GGA-PBEsol run on O diffusion along the coincidence interface of Ru(0001) with O-terminated α-quartz SiO2(0001), surface cell ratio 13:4, misorientation 13.9°, ε1 = -0.9% and ε2 = -0.9% in SiO₂ (remark: the same calculation in r2SCAN missed its lab check; an idealized interface; some host atoms leave their sites in the lowest form; may depend on the cell's width) finished: interstitial O E_m ∥ [2-1-10] = 2.20 eV, interstitial O E_m ∥ [01-10] = 2.20 eV
r²SCAN run on O diffusion along the Σ9 (221)[1-10] symmetric tilt grain boundary in fcc Ag (remark: this method missed its lab check) finished: interstitial O E_m ∥ [1-10] = 0.17 eV, interstitial O E_m ∥ [11-4] = 0.90 eV